{"compound": "trigonal ordered CdBeSe₀.₅Te₁.₅", "space_group": "P3m1, #156", "method": "GGA-PBEsol", "computed smallest direct gap [eV]": 0.715}